DFT results

Crystal & Symmetry & System & Theory & Remark & Result \\
\hline
double perovskite Ba$_2$HoO$_6$Sb & - & -1.5% isotropic strain within the (001) plane & HSE & not the ground state & net spin moment 0.40 μB/atom \\
Fe$_2$NiW & No. 139 & - & LDA & - & electronic density of states near the Fermi level (within about 0.2 eV) 0.990 states/eV per atom; average v$_F$ 2.966 10⁵ m/s; spin polarisation near the Fermi level -42.74 %; largest single-site spin moment (m$_{max}$) 1.515 Bohr magnetons \\
AlRhCl$_6$ & C2, No. 5 & - & rVV10 & without LO-TO splitting & ω$_{max}$(Γ) 357 cm⁻¹ \\
Ga$_2$LaNi$_4$Y & No. 187 & - & GGA-PBEsol & - & cell volume per atom 16.8 Å^3/atom \\